Computed values

triclinic V2Bi4O11 (P1) by r2SCAN + spin-orbit coupling -> spin splitting of the valence band 15 meV, valence-band linear Rashba/Dresselhaus spin-splitting coefficient 0.17 eV Å, spin splitting of the conduction band 440 meV
Sr3Ce2ZrAs6 (C2/m) by r2SCAN + spin-orbit coupling -> spin splitting of the valence band 0.00 meV, valence-band linear Rashba/Dresselhaus spin-splitting coefficient 0.00 eV Å, spin splitting of the conduction band 0.00 meV, conduction-band spin-splitting coefficient α 0.00 eV Å
monoclinic Sr2OClF (C2/m) by r2SCAN + spin-orbit coupling -> spin splitting of the valence band 0.00 meV, valence-band linear Rashba/Dresselhaus spin-splitting coefficient 0.00 eV Å, spin splitting of the conduction band 0.00 meV, conduction-band spin-splitting coefficient α 0.00 eV Å
CaB2O4 (P63) by r2SCAN + spin-orbit coupling -> spin splitting of the valence band 0.00 meV, spin splitting of the conduction band 0.00 meV
FrNiPS4 (I4/mcm) by r2SCAN + spin-orbit coupling -> spin splitting of the valence band 0.00 meV, valence-band linear Rashba/Dresselhaus spin-splitting coefficient 0.00 eV Å, spin splitting of the conduction band 0.00 meV, conduction-band spin-splitting coefficient α 0.00 eV Å
tetragonal Ag2RbAsO4 (I-42m) by r2SCAN + spin-orbit coupling -> spin splitting of the valence band 0.00 meV, spin splitting of the conduction band 0.00 meV
monoclinic PbCa2BaCl8 (P2/m) by r2SCAN + spin-orbit coupling -> spin splitting of the valence band 0.00 meV, valence-band linear Rashba/Dresselhaus spin-splitting coefficient 0.00 eV Å, spin splitting of the conduction band 0.00 meV, conduction-band spin-splitting coefficient α 0.00 eV Å
hexagonal Sn3Mg2O8 (P6_3mc) by r2SCAN + spin-orbit coupling -> spin splitting of the valence band 0.00 meV, spin splitting of the conduction band 0.00 meV
tetragonal K5Te3 (I4/m) by r2SCAN + spin-orbit coupling -> spin splitting of the valence band 0.00 meV, valence-band linear Rashba/Dresselhaus spin-splitting coefficient 0.00 eV Å, spin splitting of the conduction band 0.00 meV, conduction-band spin-splitting coefficient α 0.00 eV Å
triclinic C13H21BrN2O (P-1) by r2SCAN + spin-orbit coupling -> spin splitting of the valence band 0.00 meV, valence-band linear Rashba/Dresselhaus spin-splitting coefficient 0.00 eV Å, spin splitting of the conduction band 0.00 meV, conduction-band spin-splitting coefficient α 0.00 eV Å
Fr4Ca3Br10 (I4/mmm) by r2SCAN + spin-orbit coupling -> spin splitting of the valence band 0.00 meV, valence-band linear Rashba/Dresselhaus spin-splitting coefficient 0.00 eV Å, spin splitting of the conduction band 0.00 meV, conduction-band spin-splitting coefficient α 0.00 eV Å
cubic U3PbK4O12 (Im-3m) by r2SCAN + spin-orbit coupling -> spin splitting of the valence band 0.00 meV, valence-band linear Rashba/Dresselhaus spin-splitting coefficient 0.00 eV Å, spin splitting of the conduction band 0.00 meV, conduction-band spin-splitting coefficient α 0.00 eV Å